Simulation summary

When cubic germanium oxide (space group Pa-3) is calculated with PET-OMat-S (machine-learned potential), the maximum phonon frequency at Γ (simulation cell) is 657.7 cm⁻¹.
We ran BLYP on alpha-diplatinum silicide (+2.4% (100) biaxial strain) and found that its frequency of the lowest Γ-point optical mode (negative values denote imaginary frequencies) is 94.43 cm⁻¹.
When cubic LiNbFeSn (space group F-43m) is calculated with mBEEF, the atomic volume is 14.0 A^3/atom.
We ran PBEsol on hexagonal ordered NbSe0.75S0.25 (space group P-6m2) (remark: doubtful: the average over energy may be far from the value at the Fermi level itself, and can even change the other way) and found that its electronic density of states near the Fermi level (within about 0.2 eV) is 0.527 states/eV per atom.
When hexagonal ordered KZnAs0.5Sb0.5 (space group P-6m2) is calculated with LDA, the atomic volume is 26.7 A^3/atom.
When rhombohedral ordered CdAl1.5In0.5O4 (space group R-3m) is calculated with PBEsol, the bulk modulus B is 168 GPa.
We ran SevenNet-0+D3(BJ) (machine-learned potential) on trigonal BiTeF (space group P3m1) (+0.8% axial strain in the [11-20] direction) (remark: doubtful: it relaxed to a cell whose proportions differ from the given one's by over 8%; without LO-TO splitting) and found that its maximum zone-center phonon frequency (no LO-TO splitting) is 171 cm⁻¹.
We ran HSE06 on tetragonal Nb6IrPd (space group I4/mmm) and found that its atomic volume is 16.9 A^3/atom.